First-principles data

- Bi5 La1 O9 [#8]: r2SCAN shifted to the HSE06 gap index of refraction at 3° to the a-axis for a wavelength of 589 nm 2.43, refractive index at 589 nm nearly normal to the ab plane 2.50, n (E ∥ b, λ = 589 nm) 2.52
- Ag2 Ca1 Sb2 [#63]: DFT (r2SCAN) average QTAIM atomic volume of Ca 14.8 Å^3, average QTAIM atomic volume of Ag 19.6 Å^3, average QTAIM atomic volume of Sb 33.9 Å^3
- Br2 Cu1 Fr1 [#84]: r2SCAN+rVV10 volume per atom 44.9 Å3/atom
- Ba4 Eu1 O12 Pd3 [#12]: DFT (r2SCAN) μ_0M_s 0.20 T, spin polarisation P(EF) 95 %
- MgMn2Si4O12 [C2]: r2SCAN+U bulk modulus 138 GPa
- C₇H₈Br₂ [#2]: r2SCAN+rVV10 shifted to the HSE06 gap n(589 nm) at 48° from c 1.81, 589 nm refractive index along an indicatrix axis inclined at 33° to b 1.83, n(589 nm) at 43° from c 2.66
- C1 Ga2 N1 Ti4 [#164]: DFT (r2SCAN) real dielectric function ε1(633 nm) 5.8, ε2 at 633 nm 22
- Au3 Gd1 Pd2 [#44]: DFT (r2SCAN) DOS at the Fermi level (SOC included) 0.22 per eV per atom